{"formula": "tetragonal Ti2PdZn", "sg": "I4/mmm", "case": "(100)-oriented surface, 7.7 Å slab", "xc": "r²SCAN", "mean nearest-neighbor separation [angstrom]": 2.681, "slab thickness between the outermost nuclei [angstrom]": 5.923, "closest atom–atom distance [angstrom]": 2.666}
{"formula": "orthorhombic Ag2SnTe3", "sg": "Cmc2_1", "case": "(110)-oriented surface, 6.7 Å slab", "xc": "HSE", "ionization potential (IP) [eV]": 5.57}
{"formula": "trigonal Sc2HfRu3", "sg": "P-3m1", "case": "neutral Ru_Hf, simulation box of 36 atoms", "xc": "GGA-PBEsol", "DOS within ~0.4 eV of E_F [states/eV per atom]": 0.673}
{"formula": "tetragonal Pt3Au", "sg": "P4/mmm", "case": "In_Au, 25% In doping", "xc": "GGA-PBEsol", "remark": "doubtful", "DOS within ~0.4 eV of E_F [states/eV per atom]": 1.101}
{"formula": "monoclinic Ga3Al3As5Sb", "sg": "Pm", "case": "neutral V_As (site 5 of 5), simulation box of 24 atoms", "xc": "r²SCAN", "calculated highest occupied to lowest unoccupied eigenvalue gap [eV]": 0.000}
{"formula": "trigonal Sc3ZrGe2C2", "sg": "P3m1", "case": "Mg_Sc (site 1 of 3), 1 out of 12", "xc": "SOGGA11", "DOS within ~0.4 eV of E_F [states/eV per atom]": 0.300}
{"formula": "monoclinic Sb3As5Se12", "sg": "Pm", "xc": "HSE06+D3", "D_calc [g/cm3]": 5.393, "mean nearest-neighbor separation [angstrom]": 2.481, "unit cell dimension a [angstrom]": 11.33, "cell length b [angstrom]": 3.790, "lattice parameter c [angstrom]": 12.10, "conventional unit-cell parameter β [degrees]": 90.11}
{"formula": "KAuBr3", "case": "(100)-oriented film, thickness ≈ 11 Å, indices referred to the ordered cell, Cl substituted for the outermost Br", "xc": "HISS", "calculated band-gap energy [eV]": 0.95}
{"formula": "tetragonal Mg5Rh4Pd", "sg": "P4/mmm", "case": "(110)-oriented surface, 6.6 Å slab", "xc": "r²SCAN", "mean nearest-neighbor separation [angstrom]": 2.636, "slab thickness between the outermost nuclei [angstrom]": 4.513, "closest atom–atom distance [angstrom]": 2.586}
{"formula": "monoclinic Mg3Zn4O7", "sg": "C2", "case": "neutral V_Mg (site 2 of 2), simulation box of 28 atoms", "xc": "vdW-DF", "net spin magnetisation per cell [Bohr magnetons]": 2, "maximum site-projected spin moment [Bohr magnetons]": 0.396}
{"formula": "rhombohedral AmSb (americium monoantimonide)", "sg": "R-3m", "case": "Ga_Sb, 1 out of 14", "xc": "MS-PBEl", "remark": "doubtful", "DOS within ~0.4 eV of E_F [states/eV per atom]": 2.471}
{"formula": "orthorhombic Hg2ZnS3", "sg": "Cmc2_1", "case": "(100)-oriented surface, 6.0 Å slab", "xc": "r²SCAN", "γ_surf [J m⁻²]": 0.27}
{"formula": "orthorhombic lanthanum ytterbium oxide", "sg": "Pnma", "case": "(100)-oriented surface, 6.0 Å slab", "xc": "r²SCAN", "remark": "doubtful", "calculated band-gap energy [eV]": 0.00}
{"formula": "trigonal ScCoZn", "sg": "P31m", "case": "neutral V_Sc, simulation box of 27 atoms", "xc": "GGA-PBEsol", "mean outward displacement of first-shell atoms from the defect site [angstrom]": -0.350, "maximum host-atom displacement [angstrom]": 2.593}
{"formula": "tetragonal FeAlGe", "sg": "P4/nmm", "xc": "HSE", "DOS within ~0.2 eV of E_F [states/eV per atom]": 0.319}
{"formula": "RuCoNi2", "sg": "P-6m2", "case": "(11-20) surface, 5.1 Å film", "xc": "GGA-PBEsol", "magnetization M [μ_B/atom]": 0.84}